Simulation summary

Task: estimate the HSE06 result for hydrogen interstitial near the interface between orthorhombic Hf0.5Zr0.5O2(100) and amorphous SiO2 (4.1 Å into the orthorhombic Hf0.5Zr0.5O2 from interface 1, bonded to 1 O at charge +1, bonded to 1 Hf + 1 Zr at charge -1) (remark: one site in one model).
Answer: net spin moment (charge state +1) 0.00 μB, length of the H atom's shortest bond, to O (charge state +1) 0.964 Å and intrinsic atomic orbital (IAO) charge of the H atom (charge state +1) 0.35 e

Task: estimate the HSE06 result for interstitial H near the interface of nitrided SiO2 on 4H-SiC(11-20) (5.5 Å into the amorphous SiO2 from interface 1, bonded to 1 O at charge +1, bonded to 1 Si at charge -1) (remark: one site in one model; shallow levels aren't counted; its depth differs with its charge).
Answer: stable charge with the Fermi level at the VBM of 4H-SiC 1 e and stable charge with the Fermi level at the CBM of 4H-SiC -1 e

Task: estimate the DD-r²SCAN result for a Ge_Si center in β-trisilicon tetranitride (space group P63/m, #176) (spin state with total moment 0 μB for defect charge 0 and 1 μB for defect charge -1) (remark: one charge is never the lowest (negative U); such values missed their lab check).
Answer: relaxation energy (charge 0, from the geometry of charge -1) 1.78 eV, Huang Rhys factor (charge 0, from the geometry of charge -1) 36, effective phonon energy (charge 0, along the 0/-1 configuration coordinate) 45 meV, effective phonon energy (charge -1, along the 0/-1 configuration coordinate) 43 meV and emission width at 0 K (hole capture at charge -1) 0.72 eV

Q: What does RPBE-D3//r²SCAN+rVV10 give for GaCl3 on bare alpha-Al2O3(0001) (intact molecule, surface coverage 0.73 nm^-2) (remark: not checked against measurements; counts from the monomer, though the vapour can be largely dimers)?
A: The adsorption energy (negative if bound) is -3.97 eV.

Q: What does r²SCAN on r²SCAN+rVV10 geometries give for a surface Rh atom (bonded to 2 H and 9 Rh; 0.1 Å above the adsorbate-free surface's top heavy atom; one of 6 alike) beside reacted trisilylamine (split into H3NSi3 (on Rh) and 6 × H (on Rh)) on bare Rh(111) (coverage 1.01 per nm²) (remark: other products may be lower)?
A: The Bader charge of Rh (ground state) is 0.05 e, the Bader charge of Rh (with the core hole, counting its charge) is -0.08 e and the range of the initial-state Rh 3d5/2 shifts over the like atoms (highest less lowest) is 0.07 eV.

Task: estimate the transition-state theory on optB88-vdW//r²SCAN+rVV10 result for the reaction [C6H5N]H* + MoCl5 → [C6H5N]MoCl4* + HCl at a full inhibitor layer of aniline (bound by aniline → C6H6N* + H*; 1.4 per nm²) on dried amorphous SiO2 with 1.4 × 10¹⁴ free OH/cm² and strained, exposed surface Si (cell footprint 1.45 nm², gas pressure set to 10 Pa) (remark: not checked against measurements; one patch of a glass that a learned potential made; the slab has a lower form; with estimated vibrations).
Answer: log10 of the net rate per site in s⁻¹, ignoring competing reactions (250 °C) -5.1, log10 of the net rate per site in s⁻¹, ignoring competing reactions (400 °C) -4.1 and log10 of the net rate per site in s⁻¹, ignoring competing reactions (550 °C) -3.4

Q: What does r²SCAN give for an O atom (bonded to 2 Ga and 1 Zn; to 3 Ga without the defect; 2.82 Å from the defect) at an O vacancy holding one H (charge +1; as H on metal; the missing O was bonded to 2 Ga and 1 Zn; nearest metals Ga at 1.9 Å, Ga at 2.0 Å, Ga at 3.2 Å, Ga at 3.3 Å and Zn at 3.5 Å) in amorphous Ga-Zn mixed oxide with a molar Ga-to-Zn ratio of 5:1 (remark: not checked against measurements; a learned potential made the glass; without the cell's charged background, about 0.2 eV higher per unit of positive charge; with the core hole its sign may differ)?
A: The initial-state O 1s binding-energy shift (relative to its element's mean in the defect-free film) is -0.28 eV and the initial-state O 1s binding-energy shift (relative to the same atom without the defect) is 0.06 eV.

Q: What does r²SCAN on HSE06 geometries give for a Cu_i center in zinc-blende Si0.5Ge0.5 (an ordered alloy, charge 0, spin 1/2, about Td symmetry, nucleus: Si with 4 Ge at 2.41 to 2.44 Å and 1 Cu at 2.45 Å, 2.45 Å from the atom with the most spin, mean of 4 alike) (remark: probably depends on the cell's size; the isotropic part lacks core polarization)?
A: The isotropic ²⁹Si hyperfine coupling a is -30.3 MHz and the axial ²⁹Si hyperfine coupling b (A∥ = a + 2b) is 0.18 MHz.

Task: estimate the r²SCAN-D4//ωB97X-D3(BJ) result for the gas-phase dissociative electron attachment e⁻ + HfO(OH) → Hf(OH)⁻ + O (remark: not checked against measurements).
Answer: thermochemical threshold energy at 0 K 7.56 eV

Task: estimate the PBEsol + Landauer transport result for the Σ31 (651)[-111] symmetric tilt grain boundary in bcc Ta (remark: the same calculation in r2SCAN missed its lab check; may depend on the cell's size).
Answer: specific resistance 0.494 fΩ m², mean electron reflection probability 46.5 % and Landauer conductance per area 0.9419 ×10¹⁵ S/m²

Q: What does PBE0-D3(BJ) give for gaseous WF5(OSiMe3)?
A: The dipole moment is 5.76 D, the HOMO energy is -9.23 eV, the calculated HOMO-LUMO gap is 5.76 eV, the zero-point energy is 334.8 kJ/mol, the standard entropy at 298 K is 549 J/(mol K) and the harmonic wavenumber of the strongest infrared band is 1014 cm-1.

Task: estimate the optB88-vdW//rev-vdW-DF2 result for decomposition of adsorbed Rh(CO)2 to adsorbed Rh(CO) and adsorbed CO on Al/Rh-terminated RhAl(110) (remark: this method puts whole depositions too far uphill).
Answer: reaction energy (each species adsorbed separately) 0.32 eV